Computed values

## bare GaN(10-10) surface, O atom (bonded to O, and to Ga of the surface) of intact adsorbed O2, 1.01 nm⁻² coverage
HSE06 ΔSCF on r2SCAN+rVV10 geometries results
remark: not checked against measurements; less sure, as electrons probably drifted into a level that the hole pulls down
ΔBE(O 1s) vs. gas-phase H2O (reference O bonded to 2 H): -3.94 eV

## amorphous In-Ga-Zn oxide (In:Ga:Zn = 2:1:1), random atom, defect-free
HSE06 ΔSCF on r2SCAN geometries results
remark: not checked against measurements; a learned potential made the glass
O 1s XPS binding-energy shift from the element's mean in the defect-free film (64-site average): 0.00 eV
O 1s core-level binding energy shift relative to the O average in the defect-free film (minimum over 64 sites): -0.75 eV
highest O 1s core-level shift among 64 sites, relative to the mean O 1s binding energy of the defect-free film: 1.03 eV
1σ width of the O 1s core-level shift (CLS) distribution for 64 sites: 0.38 eV

## a-In2O3, O atom (neighbours In at 2.10 Å (which has 5 O), In at 2.18 Å (5 O), In at 2.19 Å (3 O), In at 2.29 Å (5 O); 2.51 Å from the defect) at an O vacancy holding two H (charge 0; as two H on metals; the missing O was bonded to 4 In; nearest metals In at 2.1 Å, In at 2.2 Å, In at 2.4 Å, In at 2.9 Å and In at 3.9 Å)
HSE06 ΔSCF on r2SCAN geometries results
remark: not checked against measurements; a learned potential made the glass
O 1s core-level shift (CLS) from the mean O binding energy in the pristine film: 0.22 eV

## indium gallium oxide (amorphous, 1 In per 1 Ga), O atom (neighbours Ga at 2.01 Å (which has 5 O), In at 2.16 Å (5 O), In at 2.24 Å (4 O), In at 2.34 Å (6 O); 2.62 Å from the defect) at an O vacancy (charge +2; the missing O was bonded to 2 In and 1 Ga; nearest metals In at 2.3 Å, In at 2.4 Å, Ga at 3.3 Å, In at 3.4 Å and In at 3.6 Å)
LAK ΔSCF on r2SCAN geometries results
remark: not checked against measurements; a learned potential made the glass; without the cell's charged background, about 0.2 eV higher per unit of positive charge
O 1s core-level shift (CLS) from the mean O binding energy in the pristine film: 0.83 eV